Calculated properties

[ωB97M-V//ωB97X-D3(BJ)] gaseous MoCp(NH2), name: amido(cyclopentadienyl)molybdenum: Mo 4d character of the excess-electron orbital in the relaxed anion = 54 %, Mo 5s character of the excess-electron orbital in the relaxed anion = 36 %, H 1s character of the excess-electron orbital in the relaxed anion = 4 %, root-mean-square orbital radius r_rms of the excess electron (relaxed anion) = 2.0 angstrom
[ωB97M-V//ωB97X-D3(BJ)] gaseous Mo(NtBu)2(NMe2)2, name: bis(tert-butylimido)bis(dimethylamido)molybdenum: Mo 4d character of the excess-electron orbital in the relaxed anion = 62 %, N 2p character of the excess-electron orbital in the relaxed anion = 23 %, root-mean-square orbital radius r_rms of the excess electron (relaxed anion) = 1.8 angstrom